DFT results

Compound  Space group  Theory  B/G  P-wave velocity VP [km s⁻¹]  Shear wave velocity [km s⁻¹]  Debye velocity [km s⁻¹]  Debye characteristic temperature [K]  Minimum lattice thermal conductivity κ_min [W m⁻¹ K⁻¹]
C11H5F4NO  No. 2  r2SCAN+rVV10  2.82  3.61  1.77  1.99  276  0.86